DFT results

PbPtO4 (Cmmm), on the lattice of SnPtO4
functional: HSE06
remark: doubtful
calculated E_g: 0.52 eV

RaSrF2 (R-3m)
functional: r2SCAN
V/N: 30.3 Å^3/atom